Calculated properties

When Nb₅C₄N (R3̄m) (under 5 GPa) is calculated with HSE06, the density of states within about 0.2 eV of the Fermi level is 0.348 states/eV per atom.

When Sc₅RhAu₄ (P4/mmm) is calculated with PBEsol, the density of states within about 0.2 eV of the Fermi level is 0.743 states/eV per atom.

When V₃RhPt₄ (Amm2) is calculated with rSCAN, the density of states within about 0.2 eV of the Fermi level is 0.999 states/eV per atom.

When NbWMoSe₆ (Cm) is calculated with GFN1-xTB (tight binding), the density of states within about 0.2 eV of the Fermi level is 0.688 states/eV per atom.

We ran BLYP on CaNiSb₂ (P4/nmm) and found that its density of states within about 0.2 eV of the Fermi level is 0.503 states/eV per atom.

When ZnGeAs₂ (R3m) is calculated with M11-L, the density of states within about 0.2 eV of the Fermi level is 0.127 states/eV per atom.

When ordered SrIrGe₀.₅Si₀.₅ (P4mm) is calculated with HSE06, the density of states within about 0.2 eV of the Fermi level is 0.381 states/eV per atom.

We ran r2SCAN on VPt₄Si₅ (P3m1) (under biaxial strain of +2.4% in the (0001) plane, other dimensions fixed) and found that its density of states within about 0.2 eV of the Fermi level is 0.342 states/eV per atom, its energy relative to the unstrained cell is 20.92 meV/atom and its mean in-plane stress, positive in tension is 8.216 GPa.

We ran HSE06 on VGe₂ (I4/mmm) and found that its density of states within about 0.2 eV of the Fermi level is 0.319 states/eV per atom, its mean Fermi velocity is 6.535 10⁵ m/s, its shear modulus (Hill average) is 119.8 GPa, its Young's modulus (Hill average) is 285.9 GPa, its elastic constant C11 is 246.9 GPa and its elastic constant C12 is 135.9 GPa.

When UNi₄In (F4̄3m) (under uniaxial strain of +1% in the [110] direction) is calculated with PBEsol, the density of states within about 0.2 eV of the Fermi level is 1.523 states/eV per atom, the spin polarisation near the Fermi level is 28.71 %, the largest spin moment on one atom is 0.283 μB, the energy relative to the unstrained cell is 0.798 meV/atom and the uniaxial stress, positive in tension is 1.691 GPa.

When Ta₃VC₄ (Pm3̄m) (under uniaxial strain of -0.8% in the [001] direction) is calculated with TASK, the density of states within about 0.2 eV of the Fermi level is 0.420 states/eV per atom.

We ran PBEsol on Ti₄CuAl (P4/mmm) (under biaxial strain of -0.75% in the (110) plane) and found that its density of states within about 0.2 eV of the Fermi level is 0.917 states/eV per atom, its energy relative to the unstrained cell is 1.061 meV/atom and its mean in-plane stress, positive in tension is -1.225 GPa.

When HfTaF₆ (Fm3̄m) is calculated with r2SCAN (remark: doubtful: a missing or small moment may come from starting with too little spin, or none), the density of states within about 0.2 eV of the Fermi level is 1.116 states/eV per atom.

When NiPt2Ge2 (P4/mbm) (at 5 GPa) is calculated with PBEsol, the density of states within about 0.2 eV of the Fermi level is 0.226 states/eV per atom.

When Ca₂RuO₄ (I4/mmm) is calculated with WC, the density of states within about 0.2 eV of the Fermi level is 0.457 states/eV per atom.

When TiNi₃SiGe (P6̄m2) (under 2 GPa) is calculated with LAK, the density of states within about 0.2 eV of the Fermi level is 0.644 states/eV per atom.

When Sc₂Rh₄Cu₂B (I4/mmm) is calculated with LDA, the density of states within about 0.2 eV of the Fermi level is 0.287 states/eV per atom.

When Fe2CoPd3 (P2/m) is calculated with optB88-vdW+SOC, the density of states within about 0.2 eV of the Fermi level is 0.965 states/eV per atom, the largest spin moment on one atom is 2.934 μB and the largest orbital moment on one atom, in size is 0.113 μB.

We ran optB88-vdW on CoMn₃ (P4/nmm) (remark: doubtful) and found that its density of states within about 0.2 eV of the Fermi level is 1.408 states/eV per atom and its largest spin moment on one atom is 0.558 μB.

When Nb₂C (P3̄m1) (strained +2.4% in shear between [11̄00] and [112̄0]) is calculated with HSE06, the density of states within about 0.2 eV of the Fermi level is 0.230 states/eV per atom, the mean Fermi velocity is 3.773 10⁵ m/s, the energy relative to the unstrained cell is 3.191 meV/atom and the shear stress is 3.286 GPa.

We ran PBEsol on LaFeGa₅ (P4/mmm) (remark: not the ground state; doubtful) and found that its density of states within about 0.2 eV of the Fermi level is 0.465 states/eV per atom.

When YPdAu₄ (R3m) is calculated with r2SCAN, the density of states within about 0.2 eV of the Fermi level is 0.473 states/eV per atom.

We ran PBEsol on ordered Mn₃Si₀.₅Ge₀.₅C (I4̄2m) (under biaxial strain of +3% in the (001) plane) (remark: doubtful) and found that its density of states within about 0.2 eV of the Fermi level is 0.533 states/eV per atom, its spin polarisation near the Fermi level is -6.39 %, its largest spin moment on one atom is 1.634 μB, its energy relative to the unstrained cell is 28.68 meV/atom and its mean in-plane stress, positive in tension is 13.99 GPa.

We ran PBEsol on Sc₄RhCo₂Mg (R3̄m) and found that its density of states within about 0.2 eV of the Fermi level is 0.469 states/eV per atom.

We ran r2SCAN+rVV10 on InCuBi₂O₂S₂ (P4̄m2) and found that its density of states within about 0.2 eV of the Fermi level is 0.229 states/eV per atom.

We ran PBEsol+SOC on L12-ordered CoPt₃ (under uniaxial strain of -1.5% in the [110] direction) and found that its density of states within about 0.2 eV of the Fermi level is 1.442 states/eV per atom, its largest spin moment on one atom is 1.905 μB and its largest orbital moment on one atom, in size is 0.066 μB. In the lab, unstrained CoPt3 (Cu3Au type, Pm-3m) shows an ordered moment of 1.64 μB (for Co, atomically ordered).

We ran rMS-RPBEl on VPdGa (P63/mmc) (remark: not the ground state; doubtful) and found that its density of states within about 0.2 eV of the Fermi level is 1.041 states/eV per atom.

When LaPdCuGa (R3m) is calculated with r2SCAN+SOC, the density of states within about 0.2 eV of the Fermi level is 0.628 states/eV per atom and the mean Fermi velocity is 4.662 10⁵ m/s.

When Ir₇Pd₂ (P3̄1m) is calculated with HSE06, the density of states within about 0.2 eV of the Fermi level is 0.830 states/eV per atom.

When LiInGe (F4̄3m) (lattice parameters set to LiInSn values) is calculated with PBEsol, the density of states within about 0.2 eV of the Fermi level is 0.099 states/eV per atom, the shear modulus (Hill average) is 24.09 GPa, the Young's modulus (Hill average) is 51.17 GPa, the elastic constant C11 is 51.06 GPa, the elastic constant C12 is 3.69 GPa and the elastic constant C44 is 24.36 GPa.

We ran WC on CdTiVO₄ (Cm) (lattice parameters set to MnTiVO₄ values) and found that its density of states within about 0.2 eV of the Fermi level is 0.348 states/eV per atom, its spin polarisation near the Fermi level is 50.68 % and its largest spin moment on one atom is 2.023 μB.

We ran PBEsol on Mg2Ni3Si (R-3m) (-2% uniaxial strain along [0001]) and found that its density of states within about 0.2 eV of the Fermi level is 0.364 states/eV per atom, its energy relative to the unstrained cell is 4.101 meV/atom and its uniaxial stress, positive in tension is -5.089 GPa.